Simulation summary

* monoclinic hafnium oxide (space group P2_1/c), F–Zr defect pair (FO–ZrHf): HSE06 total magnetization for charge state q = +1 0 μB, total magnetization for charge state q = 0 1 μB, total magnetization for charge state q = -1 0 μB
* diamond cubic silicon, Ge–Fe defect pair (Ge_Si–Fe_i): HSE06 total magnetization for charge state q = +1 3 μB, total magnetization for charge state q = 0 2 μB
* alpha-quartz SiO2 (space group P3221), Ge on Si's site next to S on O's site: HSE06 (remark: the host may rearrange around Ge_Si–S_O(-2)) total magnetization for charge state q = -2 0 μB
* 4H-silicon carbide, B–S defect pair (BSi–SC): HSE06 total magnetization for charge state q = +1 0 μB, total magnetization for charge state q = 0 1 μB